formula  system  theory  remark  nearest-neighbour Se–Ge distance, charge state +1 [angstrom]  off-centre displacement of the Se atom at charge +1 [angstrom]  nearest-neighbour Se–Ge distance, charge state 0 [angstrom]  off-centre displacement of the Se atom at charge 0 [angstrom]
alpha-quartz germanium(IV) oxide  selenium at the oxygen position (SeO)  DFT (r2SCAN)  this charge state isn't settled  2.36  0.72  2.26  0.70